formula, symmetry, case, theory, remark, result
dissociative electron capture by SrS to give Sr + S⁻ in the gas phase, -, -, ωB97M-V//ωB97X-D3(BJ), not checked against measurements, thermochemical threshold energy at 0 K 1.24 eV
vacant O site in low-density amorphous InGaZnO₄ (mass density 4.75 g/cm³), -, "structure 1, 168 atoms per cell", hybrid DFT (HSE06), a learned potential made the glass; not checked against measurements, long-range migration barrier from the deepest site (charge +2) 1.52 eV
3C-SiC, F-43m, "interstitial C, 3C polytype, charge 0, spin 1, about D2d symmetry, nucleus: Si with 4 C at 1.88 to 1.90 Å, 3.05 Å from the atom with the most spin, mean of 4 alike", hybrid DFT (HSE06), the isotropic part lacks core polarization, isotropic ²⁹Si hyperfine coupling a -4.00 MHz; axial ²⁹Si hyperfine coupling b (A∥ = a + 2b) -0.39 MHz
H at an interstitial site in amorphous In-Ga-Zn oxide (In:Ga:Zn = 10:1:1 at. ratio), -, site mean, HISS, a learned potential made the glass; not checked against measurements; in r2SCAN it would probably ionise first at some sites, "lowest single-hop barrier (charge -1, H moves among the metals) 0.92 eV"
dissociation of cyclo[CH₂CH₂CH₂CH₂CH₂CH₂CH₂CH₂]* into cyclo[CH₂CH₂CH₂CH₂CH₂CH₂CH₂CH]* and H* on the Si-terminated IrSi(011) surface (axes b < a < c), -, -, optB88-vdW//rev-vdW-DF2, not checked against measurements, reaction energy (each species adsorbed separately) -0.25 eV
the reaction MoI2* + H* → MoI* + HI* on Mo(110), -, -, optB88-vdW//rev-vdW-DF2, "the same calculation in rev-vdW-DF2 missed its lab check; a bond is so stretched that an adsorbate may be little more than its pieces; no saddle, and the path may rise further; the top lies below the separated reactants or products", energy of the proposed path's top above the separately adsorbed reactants 1.78 eV
the reaction SiFCH3* → SiCH3* + F* on Si-terminated Mo3Si(110), -, -, optB88-vdW//rev-vdW-DF2, the same calculation in rev-vdW-DF2 missed its lab check, activation barrier from the adsorbed reactant 0.52 eV
gaseous Ta(NtBu)H2, -, name: (tert-butylimido)dihydridotantalum, binary-encounter-Bethe (BEB) theory on Hartree-Fock orbitals with an ωB97M-V threshold, not checked against measurements; Hartree-Fock's electronic state may differ from DFT's, total electron-impact ionization cross section at 8 eV 0.0911 Å²; total electron-impact ionization cross section at 10 eV 0.387 Å²; total electron-impact ionization cross section at 12 eV 1.09 Å²; total electron-impact ionization cross section at 15 eV 3.09 Å²; total electron-impact ionization cross section at 20 eV 7.36 Å²; total electron-impact ionization cross section at 30 eV 13.2 Å²
WSi₂, I4/mmm, "randomly distributed N interstitials, concentration of 3.2 per 100 host sites, no thermal vibrations, isotropic average", PBEsol + Kubo-Greenwood, "not checked against measurements; over 15% unsure, as the sampled cells differ; the extrapolation to zero broadening is over 20% unsure; the cells have too few levels near the Fermi level for a sure extrapolation; the host has few or slow carriers, so it may be off severalfold", residual resistivity 227 μΩ cm; residual resistivity per defect concentration 72 μΩ cm per % of sites
the gas-phase reaction HfCp2(OiPr)2 → HfCp2(OiPr) + OiPr, -, -, PBE0-D3(BJ), not checked against measurements, bond dissociation enthalpy at 298 K 406.7 kJ/mol; reaction entropy at 298 K and 1 bar 205 J/(mol K)
"antipolar o-Hf₀.₅Zr₀.₅O₂ (100) film (Pbca, freestanding, 6 cation layers thick)", -, "orientation referred to a 10.0 Å × 5.2 Å × 5.1 Å cell, cation planes alternately Hf and Zr, 1 surface O per 27 Å² on each face replaced with 2 F apiece", r2SCAN+rVV10, not checked against measurements; the k-mesh can miss a band edge, ionisation energy (mean of both faces) 8.96 eV; electron affinity (mean of both faces) 4.34 eV; computed band gap (counting any surface states) 4.62 eV
defect-pyrochlore-structured KNbO₃, -, vanishing stress tensor, DFT (LDA), not checked against measurements; the defect-pyrochlore cell's phonons weren't tested, energy relative to the perovskite phase 368.0 meV per formula unit
reaction CF₃COOH(g) + e⁻ → CF₃CO₂⁻(g) + H(g), -, parent molecule: trifluoroacetic acid, ωB97M-V//ωB97X-D3(BJ), not checked against measurements, thermochemical threshold energy at 0 K 0.40 eV
"otherwise H-covered Si(001)-2×1, with its top layer of Ge", -, "reaction SiH2* → Si* + H2(g) (elimination from an adsorbed fragment; the group's H leaves with one of its own H atoms) bridging neighbouring atoms of two dimers in one row (Ge and Ge), 2.36 nm² cell", transition-state theory on ωB97M-V//r2SCAN+rVV10, not checked against measurements, log10 of the rate constant of crossing the barrier in s⁻¹ (400 °C) -1.7; log10 of the rate constant of crossing the barrier in s⁻¹ (600 °C) 1.8; log10 of the rate constant of crossing the barrier in s⁻¹ (800 °C) 4.0; log10 of the rate constant of crossing the barrier in s⁻¹ (1000 °C) 5.6
clean Ru(0001), -, "reaction [C4H10O3P]H* + HfI4 → [C4H10O3P]HfI3* + HI at a full inhibitor layer of butylphosphonic acid (bound by BuPO3H2 → PC4H10O3* + ½ H2; 5.7 per nm²), 1.57 nm² surface unit cell, gas-phase pressure of 10 Pa", transition-state theory on rev-vdW-DF2//r2SCAN+rVV10, "not checked against measurements; from a constrained structure, not a true saddle; the final products' energy is unknown; the reference layer relaxed to a lower form; with estimated vibrations", "log10 of the net rate per site in s⁻¹, ignoring competing reactions (150 °C) -44.6; log10 of the net rate per site in s⁻¹, ignoring competing reactions (250 °C) -36.4; log10 of the net rate per site in s⁻¹, ignoring competing reactions (350 °C) -30.8"
gas-phase reaction B(iBu)Cl2 → BCl2 + iBu, -, -, a collision-limit estimate on CCSD(T)//PBE0-D3(BJ), not checked against measurements, log10 of an upper bound on the high-pressure rate constant in s⁻¹ (200 °C) -27.7; log10 of an upper bound on the high-pressure rate constant in s⁻¹ (300 °C) -19.4; log10 of an upper bound on the high-pressure rate constant in s⁻¹ (400 °C) -13.6